Within r²SCAN+rVV10, a surface O atom (bonded to H and Si, and to Zr of the adsorbate; level with the adsorbate-free surface's top heavy atom) beside the adsorbed product of the step O-Zr(NMe2)3* + NH3 → O-Zr(NH2)(NMe2)2* + HNMe2 (earlier: Zr(NMe2)4 binds at O-H and loses NMe2 as HNMe2) on (101) surface of α-cristobalite SiO2 with a single-silanol density of 4.9 nm⁻² (adsorbate coverage of 0.61 per nm²) (remark: the product may have lower forms) is found to have a bonded O–H distance of 0.97 angstrom, a bonded O–Si distance of 1.65 angstrom and a substrate–adsorbate bond distance d(O–Zr) of 2.56 angstrom.